Simulation summary

GGA-PBE gives H6Si5O7 [C2] a calculated smallest direct band-gap energy Eg,dir of 6.43 eV.
r²SCAN gives K3Cu4Fe2S6 [C2/m] a volume of 19 Å³ per atom.
r2SCAN+U predicts that Mg(BF4)F [Cmc21] has a volume of 14 Å³ per atom.
r²SCAN gives CoNi5Ir [P1] an E_f of 0.0 eV per atom.
r²SCAN gives BaSrPI [R-3m] an E_f of -1.7 eV per atom.
r²SCAN predicts that UVN2 [Pnma] (remark: the magnetic order is undecided) has a total magnetic moment per atom of 0.3 μ_B/atom.
r²SCAN predicts that Cr2V3Se6 [R3] has a largest site-resolved magnetic moment of 3.13 μB, a magnetization of 0.49 T and a FM stabilisation energy against the most favourable competing order of -46 meV per magnetic atom.
r²SCAN predicts that BaAuSnGe2 [I4mm] has a mass per unit volume of 8.01 g/cm3, a formation energy with respect to competing phases of 35 meV/atom, an energy of cohesion of 3.78 eV per atom and a density of states at the Fermi level of 0.24 per eV per atom.
HSE gives SrSm2BeO5 [P2221] (remark: 4f levels left out) a calculated electronic band gap of 5.4 eV.
HSE gives Cs2MnCl4 [I4/mmm] a spin-alignment-induced bandgap narrowing in HSE06 of 0.93 eV and a FM-state bandgap (HSE06) of 4.42 eV.
r²SCAN gives SrRh2H7 [Fd-3m] a total magnetic moment per atom of 0.0 μ_B/atom.
r2SCAN+rVV10 predicts that LaCF [C2/m] has a total magnetic moment per atom of 0.0 μ_B/atom.
r²SCAN predicts that Ba(OH)2·H2O [Cm] has a volume of 10 Å³ per atom.
r2SCAN+rVV10 gives HfTc2Sb [Fm-3m] a calculated electronic band gap of 0.0 eV.
GGA-PBE gives orthorhombic GdCoO3 a largest site-resolved magnetic moment of 6.78 μB, a magnetization of 0.00 T and a FM stabilisation energy against the most favourable competing order of -2 meV per magnetic atom.
r2SCAN+rVV10 predicts that CsOsTeO6 [P4122] has a total magnetic moment per atom of 0.0 μ_B/atom.
HSE predicts that LiCuI2 [P3m1] has a calculated smallest direct band-gap energy Eg,dir of 3.25 eV.
r2SCAN+rVV10 gives AlReCl8 [Cmcm] a volume of 26 Å³ per atom.
r²SCAN predicts that Tl3MnFeSe4 [P1] has a largest site-resolved magnetic moment of 3.90 μB, a magnetization of 0.00 T and a FM stabilisation energy against the most favourable competing order of -339 meV per magnetic atom.
r²SCAN gives Li2MgBi [F-43m] a largest site-resolved magnetic moment of 0.19 μB, a magnetization of 0.10 T, a magnitude of the spin polarisation of the Fermi-level density of states of 11 % and a FM stabilisation energy against the most favourable competing order of 15 meV per magnetic atom.
r2SCAN+U gives CsCoO2 [I-42d] an E_f of -1.4 eV per atom.
HSE gives Ba2HfSnO6 [P-3m1] a total magnetic moment per atom of 0.0 μ_B/atom.
r²SCAN gives Y12Ni5Ga2 [Imm2] a largest site-resolved magnetic moment of 0.15 μB, a magnetization of 0.02 T, a magnitude of the spin polarisation of the Fermi-level density of states of 6 % and a FM stabilisation energy against the most favourable competing order of 10 meV per magnetic atom.
r2SCAN+U predicts that CdMn3O4 [I-42m] has a calculated smallest direct band-gap energy Eg,dir of 0.33 eV.
r2SCAN+rVV10 predicts that LiEuGaF6 [P312] (remark: the magnetic order is undecided) has a largest site-resolved magnetic moment of 6.77 μB, a magnetization of 0.69 T and a FM stabilisation energy against the most favourable competing order of 0.0 meV per magnetic atom.
r2SCAN+rVV10 gives NiVTe2 [Pmna] an E_f of -0.4 eV per atom.
r2SCAN+D4 predicts that NSe2Br3 [C2] has a total magnetic moment per atom of 0.0 μ_B/atom.
r2SCAN+rVV10 gives ZnB2C8N8 [P-3m1] a volume of 15 Å³ per atom.
r²SCAN predicts that Zr5Al3B [P63/mcm] (ISPIN = 1) has an E_f of -0.5 eV per atom.
r2SCANh predicts that Li3Ba2NbN4 [C2/c] has a total magnetic moment per atom of 0.0 μ_B/atom.
r2SCAN+rVV10 predicts that CsCrCu3As2 [Pnma] has a volume of 20 Å³ per atom.
r2SCAN+U gives Cs2Co2O5 [Cmc21] a largest site-resolved magnetic moment of 2.77 μB, a magnetization of 0.00 T and a FM stabilisation energy against the most favourable competing order of -430 meV per magnetic atom.